gas-phase reaction HfCp(NMe2)3 + H2O → HfCp(NMe2)2(OH) + HNMe2 by r2SCAN-D4//PBE0-D3(BJ) (remark: not checked against measurements) => reaction enthalpy at 298 K -61.0 kJ mol⁻¹
CHCHCCHCH adsorbate on Ni-terminated δ-Ni2Si(100) (lattice axes b < a < c) by rev-vdW-DF2 => minimum bond length from adsorbed-species carbon to surface nickel 1.90 Å, minimum bond length from adsorbed-species carbon to surface silicon 1.87 Å, intra-adsorbate C–H bond length 1.10 Å, longest intra-adsorbate C-C bond length 1.44 Å